DFT results

r2SCAN+rVV10 predicts that a single bromine atom on a pristine suspended single-layer 1H-WS₂ membrane (at the point of landing) (remark: within the noise) has an ω_max of the guest (harmonic, fixed sheet) of 94 cm-1, a harmonic wavenumber ν̃ of the 2nd highest guest mode (rigid membrane) of 24 cm-1 and a 3rd highest guest frequency from a partial Hessian with the sheet frozen, negative if imaginary of -18 cm-1.